Sr3Ga2Cu2O5Se2 (I4/mmm), -0.5% uniaxial strain along [100] by DFT-PBEsol -> energy relative to the unstrained cell 0.122 meV/atom, uniaxial stress, positive in tension -0.496 GPa
Na₂ScPSe₂S₂ (P2/m) by DFT-r2SCAN -> hole mass (harmonic mean over directions) 0.368 m_e